Calculated properties

| crystal | case | functional | remark | segregation energy relative to the equivalent site in bulk TiSi₂ (negative if bound), most stable site [eV] |
|---|---|---|---|---|
| Zn-for-Ti substitution at the (011) twin boundary of C54-TiSi₂ | solute coverage 0.88 nm⁻², axes a < b < c | RPBE | not checked against measurements | -0.59 |